Formula & Symmetry & System & Functional & Remark & Result \\
\hline
NiYGe₂(001) slab & Cmcm & d_slab = 8.3 Å & DFT (r2SCAN) & - & near-Fermi-level density of states (DOS, window half-width ≈ 0.2 eV) 0.420 states/eV per atom \\
WMg₃O₆ & P2₁/c & - & PET-OMat-S+D3(BJ) (machine-learned potential) & - & volume per atom 10.4 Å³ per atom \\
La₂Mg₆Si₃ & P31m & neutral lanthanum vacancy defect, 66-atom supercell, elemental reference states & DFT (r2SCAN) & - & formation energy 3.80 eV \\
quadruple perovskite Mn₄Cu₃EuO₁₂ & - & - & DFT-PBEsol & not the ground state & lattice constant a 7.187 Å \\